Relaxed structures from a DFT study of As on In's site at the In core of the 30° Shockley partial in InP (F-43m)

They can include metastable forms and reference structures, such as a clean host or a free molecule. Learned potentials proposed many of the starting structures, and made any amorphous part.

The defect in the perfect supercell (AsIn287P288, charge -2, net moment 0.5 μB), relaxed in r2SCAN:
576
Lattice="21.7031 -20.4618 0 21.7031 20.4618 0 0 0 16.707" pbc="T T T"
P 21.702 -17.903 0
In 24.113 -17.051 0
P 16.881 -14.494 0
P 24.114 -14.494 0.001
In 19.291 -13.642 0
In 26.526 -13.639 0
P 12.057 -11.083 0
P 19.293 -11.084 0
P 26.526 -11.082 0.002
In 14.469 -10.231 0
In 21.705 -10.231 0
P 14.469 -7.673 0
P 21.705 -7.674 0
P 28.941 -7.67 0.004
In 9.645 -6.82 0
In 16.881 -6.821 0
In 24.119 -6.821 -0.001
In 31.352 -6.784 0.004
P 9.646 -4.262 0
P 16.882 -4.263 0
P 24.119 -4.263 0
P 31.376 -4.235 0
In 4.819 -3.411 0
In 12.057 -3.41 0
In 19.295 -3.412 0
In 26.534 -3.412 0
P 4.822 -0.853 0
P 12.058 -0.853 0
P 19.294 -0.855 0
P 26.53 -0.853 0
P 40.994 -0.849 -0.001
In 7.233 0 0.001
In 14.469 0.001 0
In 21.706 0 0
In 43.401 0 0
P 7.234 2.556 0
P 14.469 2.557 0
P 21.704 2.558 0
P 28.939 2.558 0
P 36.171 2.559 0
In 9.646 3.411 0.001
In 16.881 3.41 0
In 24.116 3.411 0
In 31.352 3.409 0
In 38.581 3.408 -0.001
P 9.646 5.965 0
P 16.88 5.964 0
P 24.114 5.969 0
P 31.349 5.969 0
In 12.057 6.829 0.003
In 19.289 6.825 0
In 26.526 6.821 0
In 33.761 6.82 0
P 12.058 9.379 0
P 19.29 9.381 0
P 26.525 9.379 0
In 14.478 10.233 0.016
In 21.699 10.234 0
In 28.936 10.231 0
P 14.498 12.781 0.046
P 21.701 12.791 0
P 28.937 12.79 0
In 24.11 13.642 0
P 24.112 16.2 0
In 20.494 -17.053 2.088
P 20.497 -14.495 2.089
P 27.733 -14.492 2.088
In 15.674 -13.643 2.088
In 22.908 -13.642 2.089
P 15.675 -11.084 2.089
P 22.909 -11.084 2.089
P 30.145 -11.08 2.087
In 10.851 -10.231 2.088
In 18.087 -10.232 2.088
In 25.321 -10.23 2.089
P 10.852 -7.673 2.088
P 18.087 -7.674 2.088
P 25.319 -7.672 2.09
P 32.557 -7.667 2.084
In 13.263 -6.82 2.088
In 20.5 -6.822 2.088
In 27.733 -6.82 2.087
In 34.963 -6.784 2.085
P 6.028 -4.262 2.089
P 13.264 -4.263 2.089
P 20.5 -4.265 2.088
P 27.741 -4.261 2.088
P 34.952 -4.235 2.066
In 8.439 -3.41 2.089
In 15.676 -3.41 2.088
In 22.913 -3.411 2.088
In 30.159 -3.407 2.079
In 37.371 -3.419 2.08
P 1.204 -0.852 2.088
P 8.44 -0.853 2.089
P 15.675 -0.853 2.088
P 22.912 -0.853 2.088
P 37.373 -0.854 2.084
P 30.145 -0.848 2.09
In 3.615 0 2.088
In 10.851 0 2.089
In 18.088 -0.001 2.088
In 25.325 -0.001 2.087
In 32.563 -0.009 2.077
In 39.781 -0.004 2.087
P 3.617 2.558 2.089
P 10.852 2.556 2.09
P 18.087 2.555 2.088
P 25.322 2.558 2.088
P 32.555 2.555 2.088
P 39.788 2.557 2.088
In 6.029 3.412 2.088
In 13.263 3.411 2.089
In 20.498 3.412 2.088
In 27.734 3.41 2.087
In 34.965 3.408 2.087
P 13.264 5.965 2.089
P 20.497 5.969 2.088
P 27.732 5.969 2.088
P 34.966 5.968 2.089
In 8.443 6.826 2.086
In 15.681 6.807 2.098
In 22.908 6.822 2.088
In 30.143 6.821 2.088
P 15.684 9.353 2.103
P 22.908 9.38 2.088
P 30.143 9.38 2.088
In 10.857 10.236 2.082
In 18.081 10.234 2.09
In 25.318 10.232 2.088
P 18.086 12.792 2.084
P 25.319 12.79 2.088
In 20.494 13.641 2.091
In 27.73 13.642 2.089
P 20.491 16.201 2.083
In 22.901 17.051 2.087
P 21.702 -17.905 4.177
In 24.113 -17.052 4.177
P 16.88 -14.495 4.177
P 24.116 -14.493 4.177
In 19.291 -13.643 4.177
In 26.528 -13.639 4.177
P 12.057 -11.083 4.177
P 19.292 -11.084 4.177
P 26.528 -11.082 4.177
In 14.469 -10.232 4.177
In 21.704 -10.231 4.177
In 28.941 -10.227 4.176
P 14.469 -7.673 4.177
P 21.703 -7.674 4.178
P 28.94 -7.67 4.176
In 9.646 -6.82 4.177
In 16.881 -6.821 4.176
In 24.116 -6.82 4.178
In 31.356 -6.818 4.172
P 9.646 -4.262 4.177
P 16.882 -4.264 4.177
P 24.118 -4.262 4.177
P 31.351 -4.26 4.176
P 38.579 -4.263 4.175
In 4.82 -3.409 4.177
In 12.057 -3.41 4.177
In 19.295 -3.413 4.176
In 26.534 -3.411 4.174
In 33.765 -3.408 4.166
P 4.822 -0.851 4.177
P 12.058 -0.853 4.178
P 19.295 -0.856 4.175
P 26.528 -0.852 4.177
P 40.992 -0.853 4.176
P 33.758 -0.849 4.177
In 7.234 0.002 4.177
In 14.47 0 4.178
In 21.706 0 4.176
In 28.941 0 4.176
In 36.172 -0.004 4.173
P 7.235 2.559 4.177
P 14.47 2.556 4.178
P 21.705 2.557 4.176
P 28.938 2.56 4.177
P 36.171 2.557 4.177
In 9.647 3.414 4.177
In 16.884 3.403 4.181
In 24.116 3.41 4.176
In 31.351 3.409 4.175
In 38.581 3.408 4.176
P 9.648 5.971 4.176
P 16.886 5.956 4.185
P 24.115 5.968 4.176
P 31.348 5.969 4.177
In 12.061 6.827 4.176
In 19.292 6.823 4.178
In 26.526 6.821 4.176
In 33.76 6.82 4.177
P 12.059 9.383 4.176
P 19.293 9.38 4.178
P 26.526 9.38 4.176
In 14.473 10.235 4.173
In 21.703 10.233 4.178
In 28.937 10.232 4.177
P 14.464 12.793 4.171
P 21.705 12.79 4.179
P 28.938 12.79 4.177
In 16.875 13.64 4.172
In 24.113 13.643 4.178
P 24.112 16.201 4.176
In 19.285 17.049 4.175
In 21.698 20.46 4.176
In 20.495 -17.054 6.265
P 20.498 -14.495 6.265
P 27.734 -14.492 6.265
In 15.673 -13.643 6.265
In 22.909 -13.642 6.265
P 15.674 -11.084 6.265
P 22.91 -11.084 6.265
P 30.145 -11.08 6.265
In 10.851 -10.231 6.265
In 18.086 -10.232 6.265
In 25.323 -10.229 6.265
P 10.852 -7.673 6.265
P 18.085 -7.674 6.265
P 25.323 -7.672 6.265
P 32.555 -7.669 6.265
In 13.263 -6.821 6.265
In 20.497 -6.821 6.265
In 27.737 -6.82 6.265
In 34.972 -6.82 6.265
P 6.028 -4.261 6.265
P 13.264 -4.264 6.265
P 20.5 -4.264 6.265
P 27.734 -4.261 6.265
P 34.96 -4.26 6.265
In 8.439 -3.409 6.265
In 15.676 -3.412 6.265
In 22.913 -3.41 6.265
In 30.149 -3.412 6.265
In 37.373 -3.415 6.265
P 1.204 -0.852 6.265
P 8.44 -0.851 6.265
P 15.676 -0.855 6.265
P 22.91 -0.852 6.265
P 30.144 -0.852 6.265
P 37.374 -0.854 6.265
In 3.614 0 6.265
In 10.852 0.002 6.265
In 18.09 -0.008 6.265
In 25.323 -0.001 6.265
In 32.556 0.001 6.265
In 39.785 -0.004 6.265
P 18.092 2.547 6.266
P 3.617 2.558 6.265
P 10.853 2.56 6.265
P 25.321 2.558 6.265
P 32.553 2.56 6.265
P 39.788 2.556 6.265
In 6.029 3.413 6.265
In 13.265 3.414 6.265
In 20.5 3.41 6.266
In 27.733 3.411 6.265
In 34.966 3.408 6.265
P 13.264 5.97 6.266
P 20.5 5.968 6.266
P 27.731 5.97 6.265
P 34.965 5.968 6.265
In 8.443 6.825 6.265
In 15.676 6.825 6.265
In 22.91 6.821 6.265
In 30.143 6.82 6.265
P 15.673 9.381 6.266
P 22.911 9.379 6.266
P 30.143 9.379 6.265
In 10.856 10.237 6.265
In 18.084 10.233 6.266
In 25.321 10.232 6.266
P 18.082 12.79 6.266
P 25.323 12.79 6.265
In 20.492 13.641 6.265
In 27.732 13.643 6.266
P 20.494 16.2 6.265
In 22.904 17.051 6.265
In 16.884 3.403 8.35
P 16.886 5.956 8.346
P 21.702 -17.905 8.354
In 24.113 -17.052 8.354
P 16.88 -14.495 8.354
P 24.116 -14.493 8.354
In 19.291 -13.643 8.354
In 26.528 -13.639 8.354
P 12.057 -11.083 8.354
P 19.292 -11.084 8.353
P 26.528 -11.082 8.354
In 14.469 -10.232 8.354
In 21.704 -10.231 8.353
In 28.941 -10.227 8.355
P 14.469 -7.673 8.354
P 21.703 -7.674 8.353
P 28.94 -7.67 8.355
In 9.646 -6.82 8.354
In 16.881 -6.821 8.354
In 24.116 -6.82 8.353
In 31.356 -6.818 8.359
P 9.646 -4.262 8.353
P 16.882 -4.264 8.354
P 24.118 -4.262 8.354
P 31.351 -4.26 8.355
P 38.579 -4.263 8.355
In 4.82 -3.409 8.354
In 12.057 -3.41 8.353
In 19.295 -3.413 8.355
In 26.533 -3.411 8.356
In 33.765 -3.408 8.365
P 4.822 -0.851 8.354
P 12.058 -0.853 8.353
P 19.295 -0.856 8.355
P 26.528 -0.852 8.354
P 40.992 -0.853 8.355
P 33.758 -0.849 8.353
In 7.234 0.002 8.354
In 14.47 0 8.353
In 21.706 0 8.354
In 28.941 0 8.354
In 36.172 -0.004 8.358
P 7.235 2.559 8.354
P 14.47 2.556 8.353
P 21.705 2.557 8.355
P 28.938 2.56 8.353
P 36.171 2.557 8.354
In 9.647 3.414 8.354
In 24.116 3.41 8.354
In 31.351 3.409 8.356
In 38.581 3.408 8.354
P 9.648 5.971 8.355
P 24.115 5.968 8.355
P 31.348 5.969 8.354
In 12.061 6.827 8.355
In 19.292 6.823 8.353
In 26.526 6.821 8.354
In 33.76 6.82 8.354
P 12.059 9.383 8.355
P 19.293 9.38 8.354
P 26.526 9.379 8.354
In 14.473 10.235 8.359
In 21.702 10.233 8.353
In 28.937 10.232 8.354
P 14.463 12.793 8.36
P 21.705 12.79 8.352
P 28.938 12.79 8.354
In 16.875 13.641 8.359
In 24.114 13.643 8.353
P 24.112 16.201 8.355
In 19.285 17.049 8.356
In 21.698 20.46 8.354
In 20.494 -17.053 10.442
P 20.497 -14.495 10.442
P 27.733 -14.492 10.442
In 15.674 -13.643 10.442
In 22.908 -13.642 10.442
P 15.675 -11.084 10.442
P 22.909 -11.084 10.441
P 30.145 -11.08 10.444
In 10.851 -10.231 10.442
In 18.087 -10.232 10.442
In 25.321 -10.23 10.442
P 10.852 -7.672 10.442
P 18.087 -7.674 10.442
P 25.319 -7.672 10.44
P 32.557 -7.667 10.447
In 13.263 -6.82 10.442
In 20.5 -6.822 10.443
In 27.733 -6.82 10.444
In 34.963 -6.784 10.446
P 6.028 -4.263 10.442
P 13.264 -4.263 10.442
P 20.5 -4.265 10.443
P 27.741 -4.261 10.443
In 8.439 -3.41 10.442
In 15.676 -3.41 10.442
In 22.913 -3.411 10.443
P 1.204 -0.852 10.443
P 8.44 -0.853 10.442
P 15.675 -0.853 10.442
P 22.912 -0.853 10.443
P 37.373 -0.854 10.447
P 30.145 -0.848 10.441
In 3.615 0 10.442
In 10.851 0 10.441
In 18.088 -0.001 10.443
In 25.325 -0.001 10.444
In 39.781 -0.004 10.444
P 3.618 2.558 10.442
P 10.852 2.556 10.441
P 18.087 2.555 10.442
P 25.322 2.558 10.443
P 32.555 2.555 10.442
P 39.787 2.557 10.442
In 6.029 3.412 10.443
In 13.263 3.411 10.442
In 20.498 3.412 10.442
In 27.734 3.41 10.443
In 34.965 3.408 10.444
P 13.264 5.965 10.442
P 20.497 5.969 10.443
P 27.732 5.969 10.443
P 34.966 5.968 10.442
In 8.443 6.826 10.444
In 15.681 6.807 10.433
In 22.908 6.822 10.442
In 30.143 6.821 10.442
P 15.683 9.353 10.429
P 22.908 9.38 10.443
P 30.143 9.38 10.442
In 10.857 10.236 10.449
In 18.08 10.234 10.441
In 25.319 10.232 10.442
P 18.086 12.792 10.447
P 25.319 12.79 10.442
In 20.494 13.642 10.44
In 27.73 13.642 10.442
P 20.491 16.201 10.447
In 22.901 17.051 10.443
P 34.951 -4.235 10.464
In 30.159 -3.407 10.452
In 37.371 -3.419 10.45
In 32.563 -0.009 10.453
P 21.702 -17.903 12.53
In 24.113 -17.051 12.53
P 16.881 -14.494 12.53
P 24.114 -14.494 12.53
In 19.291 -13.642 12.531
In 26.526 -13.639 12.53
P 12.057 -11.083 12.53
P 19.293 -11.084 12.53
P 26.526 -11.082 12.529
In 14.469 -10.231 12.53
In 21.705 -10.231 12.531
In 28.941 -10.228 12.535
P 14.47 -7.673 12.53
P 21.705 -7.674 12.531
P 28.941 -7.67 12.527
In 9.645 -6.82 12.531
In 16.881 -6.821 12.531
In 24.119 -6.821 12.532
In 31.352 -6.784 12.527
P 9.646 -4.262 12.53
P 16.882 -4.263 12.53
P 24.119 -4.263 12.53
P 31.376 -4.235 12.53
In 4.819 -3.411 12.53
In 12.057 -3.41 12.53
In 19.295 -3.412 12.531
In 26.534 -3.412 12.531
P 4.822 -0.853 12.53
P 12.058 -0.853 12.53
P 19.294 -0.854 12.531
P 26.53 -0.853 12.531
P 33.762 -0.866 12.534
P 40.994 -0.849 12.531
In 7.233 0 12.53
In 14.469 0.001 12.531
In 21.706 0 12.531
In 28.945 -0.002 12.534
In 36.165 -0.004 12.541
In 43.402 0 12.531
P 7.234 2.556 12.53
P 14.469 2.558 12.531
P 21.704 2.558 12.531
P 28.939 2.558 12.531
P 36.171 2.559 12.53
In 9.646 3.411 12.53
In 16.881 3.41 12.531
In 24.116 3.411 12.531
In 31.352 3.409 12.531
In 38.581 3.408 12.532
P 9.646 5.965 12.531
P 16.88 5.964 12.53
P 24.114 5.969 12.531
P 31.349 5.969 12.53
In 12.057 6.829 12.528
In 19.288 6.825 12.53
In 26.526 6.821 12.531
In 33.761 6.82 12.53
P 12.058 9.379 12.531
P 19.29 9.381 12.53
P 26.525 9.379 12.531
In 14.478 10.234 12.516
In 21.699 10.234 12.53
In 28.936 10.231 12.531
P 14.498 12.781 12.484
P 21.701 12.791 12.531
P 28.937 12.79 12.531
In 24.11 13.642 12.531
In 16.882 13.677 12.534
P 24.112 16.2 12.531
In 19.274 17.054 12.536
P 38.568 -4.236 12.554
In 33.832 -3.44 12.653
In 20.493 -17.054 14.619
P 20.497 -14.494 14.619
P 27.722 -14.505 14.619
In 15.674 -13.642 14.619
In 22.909 -13.642 14.619
P 15.675 -11.083 14.619
P 22.91 -11.084 14.619
P 30.126 -11.108 14.619
In 10.851 -10.231 14.619
In 18.087 -10.231 14.619
In 25.323 -10.23 14.619
In 32.538 -10.227 14.619
As 34.966 -7.85 14.618
P 10.852 -7.673 14.619
P 18.087 -7.673 14.619
P 25.325 -7.672 14.619
P 32.496 -7.68 14.619
In 13.263 -6.821 14.619
In 20.5 -6.821 14.619
In 27.742 -6.821 14.619
P 34.965 -4.541 14.619
P 6.028 -4.262 14.619
P 13.264 -4.263 14.619
P 20.501 -4.264 14.619
P 27.737 -4.262 14.619
In 8.439 -3.41 14.619
In 15.676 -3.41 14.619
In 22.914 -3.411 14.619
In 30.157 -3.418 14.619
In 37.233 -3.441 14.619
P 1.203 -0.854 14.619
P 8.44 -0.852 14.619
P 15.675 -0.853 14.619
P 22.912 -0.853 14.619
P 30.151 -0.853 14.619
P 37.372 -0.866 14.619
In 3.612 -0.004 14.619
In 10.852 0.002 14.619
In 18.088 -0.002 14.619
In 25.325 -0.002 14.619
In 32.569 -0.003 14.619
In 39.773 -0.009 14.619
P 3.612 2.553 14.619
P 10.853 2.558 14.619
P 18.088 2.554 14.619
P 25.322 2.558 14.619
P 32.555 2.56 14.619
P 39.788 2.554 14.619
In 6.023 3.403 14.619
In 13.264 3.417 14.619
In 20.498 3.412 14.619
In 27.735 3.41 14.619
In 34.966 3.409 14.619
P 13.263 5.972 14.619
P 20.496 5.969 14.619
P 27.732 5.969 14.619
P 34.966 5.969 14.619
In 8.429 6.807 14.619
In 15.677 6.828 14.619
In 22.907 6.822 14.619
In 30.144 6.82 14.619
P 15.674 9.378 14.619
P 22.907 9.38 14.619
P 30.143 9.379 14.619
In 18.077 10.234 14.619
In 25.318 10.232 14.619
P 18.081 12.793 14.619
P 25.32 12.79 14.619
In 20.488 13.642 14.619
In 27.73 13.642 14.619
P 20.493 16.2 14.619
In 22.901 17.049 14.619
In 33.833 -3.441 16.584
In 28.941 -10.228 16.703
P 38.568 -4.236 16.684
P 33.762 -0.866 16.704
In 28.945 -0.002 16.703
In 36.165 -0.004 16.696
In 16.881 13.677 16.704
In 19.274 17.054 16.702
